Simulation summary

According to r²SCAN, corundum-type In₂O₃ has a density of 7.23 g/cm³, an energy above competing phases of 21 meV/atom and a cohesive energy of 4.49 eV/atom. In the lab, it shows a density of 7.31 g/cm³ (rhombohedral, calculated from the unit cell). In the lab, In2O3 (Ia-3) shows a cohesive energy of 4.46 eV per atom (heats of formation).